Compound, Symmetry, Theory, Remark, Result
tetragonal intermetallic VCuGa, #107, r2SCAN, "metallic, and in good metals electrons carry most of the heat", K/μ 1.97; longitudinal sound velocity vL 5.41 km s⁻¹; transverse speed of sound 2.98 km s⁻¹; average sound velocity 3.32 km s⁻¹; ΘD 417 K; minimum phonon thermal conductivity 1.1 W/(m K)
hexagonal Tb₃Co₁₁B₄ (terbium cobalt boride), #191, r2SCAN, -, formation energy -0.29 eV per atom
LiTlPb2Cl6, R3, r²SCAN+rVV10, -, principal component of the electric field gradient at the lithium site 0.00 ×10²¹ V/m²; principal component of the electric field gradient at the thallium site 6.81 ×10²¹ V/m²; η of the EFG at Tl 0.00
monoclinic SrCePuN₃ (strontium cerium plutonium nitride), #11, r2SCAN, -, nearest-neighbour bond length d(Pu–N) 2.28 Å; nearest-neighbour bond length d(Ce–N) 2.30 Å; nearest-neighbour bond length d(Sr–N) 2.79 Å
orthorhombic SrAl₄Te₇ (strontium aluminum telluride), #31, r²SCAN with spin–orbit coupling, -, valence-band spin splitting 28 meV; energy separation of the spin-split conduction bands 5 meV; spin-splitting coefficient αCB 0.17 eV Å
In2SBr, C2/m, HSE06, -, calculated band gap 1.78 eV
tetragonal intermetallic CaYMg₂Au₄, #123, r2SCAN, -, electronic density of states N(EF) with SO coupling 0.46 per eV per atom
cubic intermetallic MgCu₂In, #225, r2SCAN, -, L* value 85; colour parameter a* -1; CIELAB yellow-blue coordinate b* -6; CIELAB chroma C* 6
monoclinic Li₃CeNp₂Se₆ (lithium cerium neptunium selenide), #12, r2SCAN, -, conduction-band effective mass 0.51 m_0
monoclinic TcCs₂I₄Br₂, #12, r²SCAN+rVV10 shifted to the HSE06 gap, -, long-wavelength limit of the optical refractive index n∞ 2.24; clamped-ion dielectric permittivity ε(∞) 5.00; index of refraction at 589 nm 2.84; Δn (long-wavelength limit) 0.177; birefringence at 589 nm 0.933; photon energy at which the direct absorption coefficient reaches 1 μm⁻¹ 2.09 eV
trigonal SrPb₂B₂O₆, #147, HSE06, -, calculated band gap 4.35 eV
orthorhombic intermetallic BaRhBi₂, #63, r²SCAN+rVV10, -, formation energy -0.68 eV per atom